{"formula": "GdB2", "sg": "P6/mmm", "case": "(10-11) surface", "xc": "r2SCAN", "surface formation energy [J/m²]": 1.6}
{"formula": "monoclinic AlSi23C23N", "sg": "Pm", "xc": "r2SCAN", "V/N [A^3/atom]": 10}
{"formula": "orthorhombic Zn(OH)F", "sg": "Pnma", "xc": "the study of doping limits (r²SCAN+rVV10, against HSE06's band edges)", "p-type pinning level E_pin − E_VBM [eV]": 1.33}
{"formula": "CoNi3Si6P2", "sg": "R-3m", "case": "(02-21) surface, no spin", "xc": "r2SCAN", "workfunction [eV]": 4.8}